Computed values

rhombohedral BaNi₃ [R3̄m] / HSE (remark: doubtful: it includes the strain energy of another functional's geometry) / energy of formation 0.07 eV per atom
Cs2GeF2Br2Cl2 [Fmmm] / HSE / energy of formation -1.86 eV per atom
monoclinic AuGaSTe [Cc] / HSE / energy of formation -0.40 eV per atom
hexagonal CoNiAg₂ [P6̄m2] / HSE (remark: doubtful: the cell isn't fully relaxed) / energy of formation 0.20 eV per atom
orthorhombic MnVPt₆Ni [Fmm2] / GGA-PBEsol / energy of formation -0.35 eV per atom
cubic MgZrCo₂ [Fm3̄m] / GGA-PBEsol / energy of formation -0.19 eV per atom
A15 Cr₃Ge / SCAN (remark: doubtful: it includes the strain energy of another functional's geometry) / energy of formation -0.14 eV per atom
orthorhombic zirconium pentatelluride (ZrTe₅) [Cmcm] / r²SCAN+rVV10 (remark: doubtful: it includes the strain energy of another functional's geometry) / energy of formation -0.57 eV per atom